[r²SCAN] K3Sb(NO3)3F3 (Cmc2_1, No. 36): density = 2.81 g/cm³